SnSi₄ in R3̄m; PBE0; theoretical smallest direct gap 1.548 eV
Mg₂Zn₃S₃Te₂ in R3m, -1% uniaxial deformation along [11̄00]; PBEsol; lowest optical phonon at the zone centre (negative if imaginary) 26.83 cm⁻¹
YScCu₂ in P4/mmm; PET-MAD-S 1.6 (machine-learned potential); lowest optical phonon at the zone centre (negative if imaginary) 90.09 cm⁻¹
Ca2CdZnSe4 in R3m; MS-PBEl; formation energy -1.14 eV/atom